DFT results

According to PBEsol on HSE06 geometries, zinc on the silicon site (ZnSi) in Si$_{2}$N$_{2}$O in Cmc2$_{1}$ (charge -1, spin 1/2, about C1 symmetry, nucleus: Zn with 1 O at 1.85 Å and 3 N at 1.91 to 2.03 Å, part of the defect, 2.03 Å from the atom with the most spin) (remark: the isotropic part lacks core polarization) has a ⁶⁷Zn isotropic hyperfine interaction A$_{iso}$ of -13.5 MHz and an axial component (A∥ − A$_{iso}$)/2 of the ⁶⁷Zn hyperfine tensor of -6.12 MHz.

According to RPBE//r2SCAN+rVV10, the reaction BCl3(g) + H* → BCl2* + HCl(g) (exchange with a surface group; the two bonds swap partners) at a surface Ge atom next to Ge on Si(001)-2x1:H (2.36 nm² surface cell) (remark: not checked against measurements) has a pre-reaction adsorption energy, negative when bound of 0.20 eV, a reaction energy with both reactants and products at infinite separation of 0.77 eV, an E$_{rxn}$ with the gaseous product still adsorbed, relative to the separated reactants of 1.09 eV and a desorption energy of the gaseous product of -0.32 eV.

At the r²SCAN level, a Ga atom (bonded to 4 O; 3.50 Å from the defect) at interstitial H (charge -1; as a hydroxyl; nearest metals Zn at 2.6 Å, Zn at 2.7 Å, Zn at 2.8 Å, In at 2.9 Å and In at 3.3 Å) in a-InGaZnO$_{4}$ (cooling rate 270 K/ps) (remark: such values missed their lab check; a learned potential made the glass; metals trap two of the electrons, and in HSE06 such forms are almost never as stable as charge +1; includes a lasting rearrangement of the glass) shows a NQCC C_Q for Ga-71 of -24.0 MHz and an asymmetry parameter η of the electric field gradient tensor of 0.54.

According to r2SCAN on HSE06 geometries, a defect pair of a gallium vacancy and a hydrogen interstitial (V$_{\mathrm{Ga}}$–H$_{\mathrm{i}}$) in zincblende GaAs (charge 0, spin 1, about Cs symmetry, nucleus: As with 3 Ga at 2.44 to 2.47 Å, 3.68 Å from the atom with the most spin) (remark: the ground state is unsure; the isotropic part lacks core polarization; in a test radical the isotropic part was over 25% off the all-electron value) has a ⁷⁵As isotropic hyperfine coupling constant a$_{iso}$ of 185 MHz and an axial component T of the As-75 hyperfine tensor (A∥ = a$_{iso}$ + 2T) of 32.3 MHz.

At the rev-vdW-DF2 level, the reaction Ta((CH3)3CN)(N(CH3)2)3(g) + 9/2 [AlH(CH3)2]2(g) → Al3Ta(s) + 6 Al(CH3)3(g) + (CH3)3CNH2(g) + 3 CH3NCH2(g) + 5 H2(g) (remark: this method missed its lab check, putting depositions too far uphill) shows a reaction energy without zero-point or thermal corrections of 5.80 eV, a reaction free energy at 200 °C with each gas at 1 bar of -1.36 eV, a reaction free energy at 300 °C with each gas at 1 bar of -2.70 eV and a reaction free energy at 400 °C with each gas at 1 bar of -4.05 eV.

According to r2SCAN on r2SCAN+rVV10 geometries, the B-for-Al and O-for-N co-substitution pair at the (10$\bar{1}$0) 180° domain wall of wurtzite-structure AlN (IDB* (zigzag) domain wall, total defect charge q = +1, defect at x, y, z = (0.333, 0.667, 0) and (0.333, 0.667, -0.5) in the non-polar parent phase cell, one per 93 Å² of wall area, no bowing or kinks during wall motion) (remark: not checked against measurements) has a total barrier to moving the same area of domain wall with no defect present of 3.110 eV.

At the ωB97X-D3(BJ) level, the gas-phase protolysis Ru(C2H5)Cp(CO)2 + HCl → RuCpCl(CO)2 + C2H6 shows a molar entropy of the transition structure for elementary step 1 of 2 on the singlet PES relative to the separated reactants (298 K, 1 bar) of -144.9 J/(mol K) and a zero-point energy contribution to the transition-state enthalpy relative to the separated reactants (singlet pathway, step 1 of 2) of -0.8 kJ mol⁻¹.

At the HSE06 on r2SCAN+rVV10 geometries level, layered hexagonal (held flat) Al0.67Sc0.33N with La on 8.33% of the cation sites (clamped to the wurtzite phase's (0001) plane at -1% biaxial strain, one quasi-random Al28Sc16La4N48 cell) (remark: this method missed its lab check) shows a calculated bandgap energy (counting any defect levels) of 2.2 eV.

At the r2SCAN+rVV10 level, the reaction GeH2(g) → GeH2* (addition to dangling bonds; the Ge atom bridges the two sites) at two bonded surface atoms (bare Si and bare Si) on hydrogen-passivated silicon (110) surface outside the reaction site (1.25 nm² surface cell) (remark: not checked against measurements) shows a reaction energy from separated reactants to product of -2.92 eV.

According to RPBE//rev-vdW-DF2, *SiBrI → *SiI + *Br on TaSi$_{2}$(10$\bar{1}$2) (Si-terminated) (remark: not checked against measurements) has an energy change of the surface reaction, each species adsorbed on its own of -0.76 eV.

According to rev-vdW-DF2, the reaction RuOF* → RuO* + F* on Ru(0001) (remark: this method puts whole depositions too far uphill) has an energy change of the surface reaction, each species adsorbed on its own of 0.42 eV.

According to scalar-relativistic MP2, a neutral Al atom interacting with a neutral Ru atom in vacuum (energies in the center-of-mass system, collision at zero impact parameter, lowest state found) (remark: not checked against measurements) has an internuclear separation at closest approach for E = 3000 eV of 0.345 Å.